Calculated properties

r2SCAN+rVV10 run on trigonal Bi4LiS7 (space group P-3m1) finished: surface energy γ of the lowest-energy face in its most stable termination = 0.13 J/m^2, electron work function for the energetically most favorable surface orientation and termination = 6.16 eV
r2SCAN+rVV10 run on MoTeF12 (space group P21/m) finished: ρ = 3.95 g/cm3, energy relative to competing phases = 0 meV/atom, cohesive energy per atom = 3.83 eV atom⁻¹
r²SCAN run on monoclinic TaPa2AlN6 (space group P21/c) finished: ρ = 10.58 g/cm3, energy relative to competing phases = 81 meV/atom, cohesive energy per atom = 6.91 eV atom⁻¹
r²SCAN run on rhombohedral Pt3Li2As (space group R-3m) finished: net magnetic moment μ = 0.00 μB per atom
r2SCAN+rVV10 run on monoclinic RbGeI2Cl (space group Cm) finished: shear modulus μ = 8 GPa, modulus of elasticity in tension = 20 GPa
derived from HSE06, and from the study of self-trapping (r2SCAN, with the carrier's self-interaction removed), with any spin-orbit correction run on monoclinic Sc2NH2F5 (space group C2) finished: computed band gap (including any spin-orbit correction) minus the self-trapped hole level depth = 2.86 eV
r2SCAN+rVV10 run on rhombohedral CsSn2CN3H6Br6 (space group R3) finished: net magnetic moment μ = 0.00 μB per atom
GGA-PBEsol run on Sm4Re3Al5 (space group C2221) finished: shear modulus μ = 55 GPa, modulus of elasticity in tension = 140 GPa
r2SCAN+rVV10 run on monoclinic CuNaRb4O3 (space group C2/m) finished: incompressibility = 18 GPa
r²SCAN run on monoclinic W2HfO6 (space group P21/c), (010) facet finished: E_vac − E_F = 4.42 eV
r²SCAN run on MgMnW3N5 (space group P63mc) finished: volume = 10.0 Å3/atom
r²SCAN run on monoclinic Pd15MnS16 (space group C2/m), (11-1) facet finished: surface energy = 0.93 J/m^2
r²SCAN run on monoclinic Cr3In2O12 (space group P21/c), (100) facet, no spin finished: surface energy = 0.58 J/m^2
r²SCAN run on tetragonal AuAg7P8N16 (space group P-4), (111) facet (remark: may be polar) finished: surface energy = 1.42 J/m^2
r²SCAN run on HPC-bismuth oxide finished: E_form = -1.23 eV atom⁻¹ [observed: Bi2O3 (monoclinic, P21/c): formation enthalpy = -574 kJ/mol (298 K)]
r²SCAN run on orthorhombic YLu2N3 (space group Immm), (103) facet finished: ionization energy = 3.26 eV